Q: What does HSE06 give for the (001) surface of BaCaSn (space group Pnma) (14.3 Å film)?
A: The surface energy γ is 0.57 J m⁻².

Q: What does LDA give for a tetragonal Li2Cu2TiS4(001) slab (space group I-42m, no. 121) (slab thickness = 16.8 Å) (remark: doubtful: it includes the strain energy of another functional's geometry)?
A: The surface energy γ is 0.59 J m⁻².

Task: estimate the HSE06 result for an orthorhombic Ca2MgS3(010) slab (space group Immm, no. 71) (slab thickness = 13.8 Å).
Answer: surface energy γ 0.40 J m⁻²

Task: estimate the PBEsol result for an orthorhombic CuSbS(010) slab (space group Pnma, no. 62) (slab thickness = 4.0 Å).
Answer: surface energy γ 0.41 J m⁻²

Task: estimate the LDA result for an orthorhombic MgCdS2(010) slab (space group Pmc21, no. 26) (slab thickness = 14.1 Å) (remark: doubtful: it includes the strain energy of another functional's geometry).
Answer: surface energy γ 0.50 J m⁻²

Task: estimate the HSE06 result for the (110) surface of MgIrCoAl (space group F-43m) (12.6 Å film) (remark: doubtful: it includes the strain energy of another functional's geometry).
Answer: surface energy γ 0.88 J m⁻²

Task: estimate the HSE06 result for a tetragonal Au3Cu2Ge(110) slab (space group P4/mmm, no. 123) (slab thickness = 8.8 Å) (remark: doubtful: it includes the strain energy of another functional's geometry).
Answer: surface energy γ 0.81 J m⁻²

Q: What does MACE-MPA-0 (machine-learned potential) give for an orthorhombic RhPt3In(001) slab (space group Cmcm, no. 63) (slab thickness = 7.9 Å)?
A: The surface energy γ is 1.69 J m⁻².

Q: What does r2SCAN give for the (010) surface of ScZr4In (space group Cmmm) (14.1 Å film)?
A: The surface energy γ is 1.98 J m⁻².

Q: What does HSE06 give for an orthorhombic La3Pd(110) slab (space group Cmcm, no. 63) (slab thickness = 3.7 Å) (remark: doubtful: it includes the strain energy of another functional's geometry)?
A: The surface energy γ is 0.86 J m⁻².

Q: What does r2SCAN give for a tetragonal CsRbBr2F2(100) slab (space group I4mm, no. 107) (slab thickness = 8.3 Å)?
A: The surface energy γ is 0.26 J m⁻².

Q: What does HSE06 give for a cubic ZrPdNiSn(110) slab (space group F-43m, no. 216) (slab thickness = 6.8 Å) (remark: doubtful: it includes the strain energy of another functional's geometry)?
A: The surface energy γ is 1.55 J m⁻².

Task: estimate the r2SCAN result for the (10-10) surface of Mg2RhAl3 (space group P63/mmc) (13.6 Å film).
Answer: surface energy γ 0.98 J m⁻²

Task: estimate the PET-OMAD-S (machine-learned potential) result for a rhombohedral ScZrP2(11-20) slab (space group R-3m, no. 166) (slab thickness = 5.5 Å).
Answer: surface energy γ 1.80 J m⁻²

Task: estimate the PET-OMAD-S (machine-learned potential) result for a cubic SrMgLaIn(110) slab (space group F-43m, no. 216) (slab thickness = 8.4 Å).
Answer: surface energy γ 0.55 J m⁻²

Q: What does HSE06 give for a monoclinic La8PdSn2(001) slab (space group C2/m, no. 12) (slab thickness = 19.3 Å) (remark: doubtful: it includes the strain energy of another functional's geometry)?
A: The surface energy γ is 0.86 J m⁻².

Task: estimate the PET-MAD-S 1.6 (machine-learned potential) result for a tetragonal BaLaS2F(100) slab (space group P4/nmm, no. 129) (slab thickness = 6.3 Å).
Answer: surface energy γ 0.86 J m⁻²

Q: What does r2SCAN give for a triclinic La8CuSn2(010) slab (space group P-1, no. 2) (slab thickness = 6.4 Å)?
A: The surface energy γ is 0.85 J m⁻².

Q: What does SG4 give for a trigonal PtNi3Al6(11-20) slab (space group P3m1, no. 156) (slab thickness = 8.1 Å) (remark: doubtful: it includes the strain energy of another functional's geometry)?
A: The surface energy γ is 1.87 J m⁻².

Q: What does PET-OMat-S (machine-learned potential) give for the (100) surface of Ta5Ga3 (space group I4/mcm) (10.2 Å film)?
A: The surface energy γ is 2.56 J m⁻².

Task: estimate the MS0 result for a monoclinic InGa4AlSb6(010) slab (space group Cm, no. 8) (slab thickness = 19.6 Å) (remark: doubtful: it includes the strain energy of another functional's geometry).
Answer: surface energy γ 0.50 J m⁻²

Task: estimate the PBEsol result for an orthorhombic VIr5(100) slab (space group Cmmm, no. 65) (slab thickness = 7.6 Å).
Answer: surface energy γ 3.53 J m⁻²

Task: estimate the HSE06 result for a tetragonal HfTi2Al2(100) slab (space group P4/mbm, no. 127) (slab thickness = 7.4 Å) (remark: doubtful: it includes the strain energy of another functional's geometry).
Answer: surface energy γ 2.13 J m⁻²

Q: What does r2SCAN give for a trigonal ZrTiAs2(11-20) slab (space group P-3m1, no. 164) (slab thickness = 7.4 Å)?
A: The surface energy γ is 1.44 J m⁻².